Within DFT-HSE06, vanadium at a substitutional site in carbon [Fd-3m] (charge 0, spin 1/2, about D2d symmetry, nucleus: C with 4 C at 1.53 to 1.55 Å, 4.37 Å from the atom with the most spin, mean of 8 alike) is found to have an A(¹³C) principal value (smallest in magnitude) of 0.47 MHz, an intermediate-magnitude principal value of the ¹³C hyperfine tensor of 0.52 MHz, a ¹³C hyperfine principal value Azz (largest in magnitude) of 1.18 MHz and a part of the ¹³C hyperfine constant a_iso due to core-electron spin polarization of 0.00 MHz. Within DFT-HSE06, P on C's site next to interstitial O in 4H-SiC [P63mc] (4H polytype, charge 0, spin 1/2, on the quasi-cubic site of C, about C1 symmetry, nucleus: C with 4 Si at 1.87 to 1.89 Å, 4.44 Å from the atom with the most spin) (remark: this charge is never the stable one; probably depends on the cell's size; sensitive to the k-mesh) is found to have an A(¹³C) principal value (smallest in magnitude) of 38.2 MHz, an intermediate-magnitude principal value of the ¹³C hyperfine tensor of 38.3 MHz, a ¹³C hyperfine principal value Azz (largest in magnitude) of 40.0 MHz and a part of the ¹³C hyperfine constant a_iso due to core-electron spin polarization of 0.44 MHz.